{"formula": "Pt2Si", "sg": "I4/mmm", "case": "+3.6% biaxial strain in the (110) plane, other dimensions held", "xc": "vdW-DF", "remark": "doubtful: the differences between the cells may be largely numerical noise or rounding", "lowest optical phonon frequency at Γ (imaginary shown as negative) [cm-1]": 87.19}
{"formula": "TiZr₂HfO₈", "sg": "C222, orthorhombic", "case": "+0.8% axial strain in the [001] direction", "xc": "PBEsol", "lowest optical phonon frequency at Γ (imaginary shown as negative) [cm-1]": 94.12}
{"formula": "SnPbP₂", "sg": "R3m, rhombohedral", "case": "(0001) in-plane biaxial strain of +4.5%", "xc": "PET-MAD-S 1.6+D3(BJ) (machine-learned potential)", "lowest optical phonon frequency at Γ (imaginary shown as negative) [cm-1]": 36.96}
{"formula": "cubic AlLaO₃", "case": "-1% axial strain in the [110] direction", "xc": "PBE", "lowest optical phonon frequency at Γ (imaginary shown as negative) [cm-1]": 134.6}
{"formula": "WO₃", "sg": "Pm-3m, cubic", "case": "(110) in-plane biaxial strain of +2%", "xc": "PBE", "lowest optical phonon frequency at Γ (imaginary shown as negative) [cm-1]": -373.6}
{"formula": "AlB2-type ScB₂", "sg": "P6/mmm, hexagonal", "case": "+1% axial strain in the [11-20] direction", "xc": "SevenNet-l3i5 (machine-learned potential)", "lowest optical phonon frequency at Γ (imaginary shown as negative) [cm-1]": 346.8}
{"formula": "TiZrO₄", "sg": "Cmmm, orthorhombic", "case": "shear strain of +3% between the [100] and [010] directions", "xc": "rigid-ion Morse (force field)", "lowest optical phonon frequency at Γ (imaginary shown as negative) [cm-1]": 180.3}
{"formula": "SnFe₄Zr₂C", "sg": "P4/mmm, tetragonal", "xc": "PET-OMat-S (machine-learned potential)", "lowest optical phonon frequency at Γ (imaginary shown as negative) [cm-1]": -308.5}
{"formula": "BiCuO₂", "sg": "P4mm, tetragonal", "xc": "PBE", "lowest optical phonon frequency at Γ (imaginary shown as negative) [cm-1]": 108.4}
{"formula": "InGa2N3", "sg": "I-4m2", "xc": "PBEsol", "lowest optical phonon frequency at Γ (imaginary shown as negative) [cm-1]": 121.5}
{"formula": "NiCoRuSi₆", "sg": "Imm2, orthorhombic", "xc": "PET-OMat-S (machine-learned potential)", "lowest optical phonon frequency at Γ (imaginary shown as negative) [cm-1]": 115.6}
{"formula": "PtFeCo3Ni3", "sg": "P4mm", "xc": "MACE-MPA-0 (machine-learned potential)", "lowest optical phonon frequency at Γ (imaginary shown as negative) [cm-1]": 113.4}